Computed values

Q: What does PBEsol give for S8Sn3Zr (R-3m)?
A: The me* is 0.47 m_e.